Compound	Theory	C-H distance in the transition state (breaking bond) [Å]	Magnitude of the transition state's imaginary frequency (rigid slab) [cm-1]	Net Bader charge on the adsorbate in the transition state [e]	Zero-point correction to the forward barrier [eV]
*CHCHCHCHCHO → *CHCHCCHCHO + *H over Ru(0001)	rev-vdW-DF2	1.54	815	-1.16	-0.18